Ni₃O₈ in R3̄, substitutional N on the O site (4-fold site), 1 in 24 by DFT (PBEsol) (remark: not the ground state) => DOS within ~0.4 eV of E_F 0.453 states/eV per atom, spin polarization near the Fermi level 16.39 %, net spin magnetization integrated over the cell 9.944 μ_B, largest on-site spin moment 1.049 μ_B
BaSrAg₂Zn₂ in P3̄m1, neutral Ag vacancy, 24-atom cell by r²SCAN+SOC => DOS within ~0.4 eV of E_F 0.655 states/eV per atom
Ba2Au3Sn4As in P-4m2 by DFT-LDA => DOS within ~0.4 eV of E_F 0.405 states/eV per atom
Ca₂Pt₃Sb in R3̄m, neutral Sb on the Pt site, 24-atom cell by r2SCAN meta-GGA => DOS within ~0.4 eV of E_F 0.375 states/eV per atom
Sr₃In₁₁ in C2/m by HSE06 hybrid DFT => DOS within ~0.4 eV of E_F 0.341 states/eV per atom
Sc₁₀Ga₃Bi₃ in P6̄2m, neutral Bi interstitial, 32-atom cell by r²SCAN+SOC => DOS within ~0.4 eV of E_F 0.768 states/eV per atom
IrCo₃Al₄ in P4/mmm, neutral Ir vacancy, 32-atom cell by DFT (PBEsol) (remark: doubtful: the average over energy may be far from the value at the Fermi level itself, and can even change the other way) => DOS within ~0.4 eV of E_F 0.415 states/eV per atom
Co₃RuAg₆Cu₆ in Pm by HSE12 => DOS within ~0.4 eV of E_F 0.249 states/eV per atom, spin polarization near the Fermi level -8.50 %, largest on-site spin moment 2.306 μ_B